F interstitial in low-density amorphous InGaZnO4 (5.24 g/cm³) (charge -1, as a fluoride ion, with F bonded to Zn at 1.96 Å, In at 2.17 Å) was studied in r2SCAN meta-GGA (remark: a learned potential made the glass), where its wavenumber of the highest harmonic normal mode of the defect in a frozen host equals 376 cm⁻¹ and its Bader charge q_Bader of that F equals -0.79 e.